When an O atom (bonded to 2 In, 1 Ga and 1 Zn; 3.32 Å from the defect) at interstitial H (charge -1; as a hydroxyl; nearest metals Ga at 2.5 Å, In at 2.6 Å, In at 2.8 Å, In at 2.8 Å and In at 3.1 Å) in amorphous InGaZnO4 of low density (5.24 g/cm³) is calculated with LAK on r2SCAN geometries (remark: such values missed their lab check; a learned potential made the glass; metals trap two of the electrons, and in HSE06 such forms are almost never as stable as charge +1), the C_Q (e²qQ/h) of ¹⁷O is 4.09 MHz.